Calculated properties

Formula  Space group  System  Theory  Remark  Result
tungsten monocarbide  P-6m2  Ga diffusion by exchange with a vacancy, substituting for W, as a complex with a vacant W site  PBEsol on r2SCAN geometries  not checked against measurements; activation energies built on it missed their lab check  migration barrier (within the (001) plane) 3.40 eV; upper bound on the migration barrier (in all three dimensions) 4.22 eV; top of the highest hop in which the guest moves (above the lowest guest-vacancy pair) 0.83 eV
ZrSiO4  I41/amd  Ru migration by the interstitial mechanism, path: the lowest for long-range travel, charge +1  PBEsol  a change of spin could lower the barrier; not checked against measurements  migration barrier 1.29 eV